DFT results

* Ba₃ZrTi₂O₉ in Cmm2, +1.6% (100) biaxial strain: LAK (remark: doubtful) directional harmonic mean hole mass ⟨1/mh*⟩⁻¹ 1.330 m_e
* ordered Si₀.₅Ge₀.₅ in P3m1, (101̄0) in-plane biaxial strain of +2%, no out-of-plane cell relaxation: PBEsol (remark: doubtful: the gap is so narrow that the bands may be inverted) directional harmonic mean hole mass ⟨1/mh*⟩⁻¹ 0.094 m_e
* BaMgHfTiO6 in F-43m: PBE (remark: doubtful) directional harmonic mean hole mass ⟨1/mh*⟩⁻¹ 1.337 m_e
* AlGa3B4N4P4 in P-6m2, +2% biaxial strain in the (0001) plane: optB88-vdW (remark: doubtful) directional harmonic mean hole mass ⟨1/mh*⟩⁻¹ 0.274 m_e
* ordered MoS₁.₂₅Se₀.₇₅ in P3m1, -2.4% (0001) biaxial strain: SCAN directional harmonic mean hole mass ⟨1/mh*⟩⁻¹ 1.230 m_e
* Mg₃SeTe₂ in P3m1: PBEsol directional harmonic mean hole mass ⟨1/mh*⟩⁻¹ 0.437 m_e, Hill-averaged shear modulus GH 12.51 GPa, Young's modulus E in the Hill approximation 33.92 GPa, elastic stiffness c11 59.52 GPa, elastic stiffness c12 30.31 GPa
* ordered Ge₁.₅Si₁.₅N₄ in R3̄m, +1% (0001) biaxial strain: PBE+D3(BJ) directional harmonic mean hole mass ⟨1/mh*⟩⁻¹ 0.861 m_e, elastic strain energy 3.661 meV per atom, average in-plane normal stress (+ tensile, − compressive) 6.468 GPa
* InGaAlSb₃ in Cm: SCAN (remark: doubtful: the gap is so narrow that the bands may be inverted) directional harmonic mean hole mass ⟨1/mh*⟩⁻¹ 0.053 m_e
* ordered In₀.₅Ga₀.₅S₀.₂₅Se₀.₇₅ in R3m: LAK directional harmonic mean hole mass ⟨1/mh*⟩⁻¹ 0.289 m_e
* ordered Sn₀.₁Si₀.₄Ge₀.₅ in I4̄: PBEsol directional harmonic mean hole mass ⟨1/mh*⟩⁻¹ 0.119 m_e
* BeCdHgSe₃ in P3m1: LDA (remark: doubtful: the gap is so narrow that the bands may be inverted) directional harmonic mean hole mass ⟨1/mh*⟩⁻¹ 0.079 m_e
* NaCuCl₂ in P3m1: LDA (remark: doubtful) directional harmonic mean hole mass ⟨1/mh*⟩⁻¹ 1.135 m_e
* ordered Sr₀.₅Ca₀.₅O in R3̄m: LDA directional harmonic mean hole mass ⟨1/mh*⟩⁻¹ 0.792 m_e, Hill-averaged shear modulus GH 72.30 GPa, Young's modulus E in the Hill approximation 179.2 GPa, elastic stiffness c11 204.0 GPa, elastic stiffness c12 65.87 GPa
* B₄N₃P in R3̄m, under +4.5% shear between [11̄00] and [112̄0]: GLLB-SC directional harmonic mean hole mass ⟨1/mh*⟩⁻¹ 1.247 m_e
* Cd₂ZnS₂Se in P3m1, +1.5% (0001) biaxial strain: PBEsol directional harmonic mean hole mass ⟨1/mh*⟩⁻¹ 0.293 m_e, elastic strain energy 2.763 meV per atom, average in-plane normal stress (+ tensile, − compressive) 1.402 GPa
* ordered Sn₀.₂₅Ge₀.₅Si₀.₂₅O₂ in Cmm2: PBE directional harmonic mean hole mass ⟨1/mh*⟩⁻¹ 1.430 m_e, Hill-averaged shear modulus GH 122.1 GPa, Young's modulus E in the Hill approximation 306.4 GPa
* ordered SrZr₀.₅Ti₀.₅O₃ in P4/mmm: SCAN (remark: doubtful) directional harmonic mean hole mass ⟨1/mh*⟩⁻¹ 1.293 m_e
* Sr₂ScTaO₆ in P4/mmm: PBE (remark: doubtful) directional harmonic mean hole mass ⟨1/mh*⟩⁻¹ 1.458 m_e
* BaPbSn₂O₆ in P4/mmm, P = 10 GPa: TPSS (remark: doubtful) directional harmonic mean hole mass ⟨1/mh*⟩⁻¹ 1.341 m_e
* CuC₅N₃H₄S in P2₁, P = 6 GPa: PBE+D3 (remark: doubtful) directional harmonic mean hole mass ⟨1/mh*⟩⁻¹ 1.366 m_e
* SiGeP₂O in P2₁, +1% (010) biaxial strain: LAK directional harmonic mean hole mass ⟨1/mh*⟩⁻¹ 0.881 m_e
* LaScGa2O6 in P4/mmm: RPBE (remark: doubtful) directional harmonic mean hole mass ⟨1/mh*⟩⁻¹ 1.639 m_e
* ordered In₀.₂₅Ga₀.₂₅Al₀.₅N in P4̄2m, +1.5% (100) biaxial strain: LDA directional harmonic mean hole mass ⟨1/mh*⟩⁻¹ 0.492 m_e, elastic strain energy 3.642 meV per atom, average in-plane normal stress (+ tensile, − compressive) 3.402 GPa
* Li8TiO6 in R-3: PBE+U directional harmonic mean hole mass ⟨1/mh*⟩⁻¹ 1.216 m_e